First-principles data

revPBE+D3(BJ) gives monoclinic Mg2ZnSi2GeP6 in #8 a calculated band gap of 0.0 eV.

r²SCAN predicts that the (100) surface of Li3In in I4/mmm (6.3 Å film) (remark: doubtful: it includes the strain energy of another functional's geometry) has a surface energy of 0.6 J/m².

r²SCAN predicts that the (010) monoclinic hafnium niobium nitride HfNbN2 surface in #12 (6.1 Å film) has a density of states within about 0.2 eV of the Fermi level of 0.510 states/eV per atom.

r²SCAN gives the (010) surface of GaAl2AsSb2 in Imm2 (6.4 Å film) an ionization potential of 5.2 eV.

LDA gives the (101) surface of L10 NiFe in P4/mmm (6.2 Å film) (remark: doubtful: it includes the strain energy of another functional's geometry) a surface energy of 2.7 J/m².

GGA-PBE gives a neutral missing Pt atom (site 1 of 4) in monoclinic ordered PtSi0.25Ge0.75 in #6 (32-atom cell, from the pure elements) (remark: doubtful: it includes the strain energy of another functional's geometry) a formation energy of 0.7 eV.

MACE-MPA-0 (machine-learned potential) gives Ga3NPAs in Cm (remark: without LO-TO splitting) a highest zone-center phonon frequency of 391 cm⁻¹.

HSE06@PBE gives the (110) monoclinic HfMoN2O2 surface in #12 (11.2 Å film) an electron affinity of 3.9 eV.

GGA-PBEsol gives cubic vanadium in #229 a density of states within about 0.2 eV of the Fermi level of 1.788 states/eV per atom and a mean Fermi velocity of 3.923 10⁵ m/s.

LDA gives neutral antisite C on the Si sublattice in 2H-silicon carbide (36-atom cell, Si-rich) (remark: doubtful: it includes the strain energy of another functional's geometry) a formation energy of 4.4 eV.

r²SCAN gives the (11-20) trigonal ordered Mg0.5Zn0.5O surface in #156 (4.9 Å film) a surface energy of 1.4 J/m².

GGA-PBEsol gives a (111) film of MgAg3 (about 9 Å thick) a lattice constant a of 5.769 Å, a mean distance to the nearest neighbour of 2.850 Å and a height between the outermost atoms of 7.232 Å.